Simulation summary

At the r²SCAN level, a neutral silver antisite on the indium site (Ag_In) (site 1 of 2) in Au12AgIn3 in Amm2, no. 38 (32-atom cell, chemical potentials of the pure elements) shows a formation energy of 0.38 eV.

At the r²SCAN level, BaSrLa2V2O8 in Amm2, no. 38 shows a mean distance from Ba to its 9 nearest neighbours of 2.733 Å.

According to PBEsol+SOC, the (0001) CrAl3 surface in P63/mmc, no. 194 (9.1 Å slab) has a density of states within about 0.2 eV of the Fermi level of 0.541 states/eV per atom, a largest spin moment on one atom of 2.161 μB and a largest orbital moment on one atom, in size of 0.007 μB.

According to rev-vdW-DF2, I substituting for Te (site 1 of 2) in PbSn5Te6 in C2/m (1 in 18) has a computed gap between filled and empty levels of 0.000 eV.

According to r²SCAN, the (11-20) surface of KLi2LuSb2 in P-3m1 (11.5 Å film) has an ionization potential of 3.69 eV.

At the HSE level, a neutral vacant rubidium site (Va_Rb) (site 2 of 3) in Rb3BiF6 in R3, no. 146 (cell size N_atoms = 30) shows a mean outward shift of the defect site's first shell of neighbours of 0.179 Å and a largest shift of a host atom of 1.210 Å.

At the r²SCAN level, the (110) TiNb surface in P4/mmm, no. 123 (12.1 Å slab) shows a density of states within about 0.2 eV of the Fermi level of 1.462 states/eV per atom.

At the r²SCAN level, Sc7SnGeTe2 in Cm, no. 8 shows a volume of 23.3 Å³/atom.

At the GGA-PBEsol level, AgBS2 in R3c, no. 161 shows a static dielectric constant of 7.4.

According to r²SCAN, the (010) Ti2TaAl3 surface in Cmmm, no. 65 (11.9 Å slab) has a density of states within about 0.2 eV of the Fermi level of 0.675 states/eV per atom.

According to GGA-PBEsol, the (311) surface of NbRh3 in Pm-3m (5.8 Å film) has a work function of 4.38 eV.

According to HISS, Y3ZnN in Pnma, no. 62 (remark: doubtful: the average over energy may be far from the value at the Fermi level itself, and can even change the other way) has a density of states within about 0.4 eV of the Fermi level of 0.160 states/eV per atom.

According to GGA-PBEsol, I substituting for Te in LiLuSTe in P3m1 (1 in 9) (remark: doubtful: the moment doesn't fit the electron count, so bands are partly filled on this k-mesh) has a net spin moment of the cell of 0.665 μB and a largest spin moment on one atom of 0.029 μB.

At the GGA-PBEsol level, CuAg3Bi2O8 in P-1, no. 2 shows a volume of 12.7 Å³/atom.

According to LDA, a neutral antimony antisite on the silver site (Sb_Ag) (site 5 of 6) in Ag11CuSn3Sb in Pmm2, no. 25 (32-atom cell, chemical potentials of the pure elements) (remark: doubtful: it includes the strain energy of another functional's geometry) has a formation energy of 0.71 eV.

According to MGGAC, zinc substituting for aluminum (Zn_Al) in magnesium aluminum oxide spinel in Fd-3m, no. 227 (1 out of 16) has a net spin moment of the cell of 1.017 μB and a largest spin moment on one atom of 0.155 μB.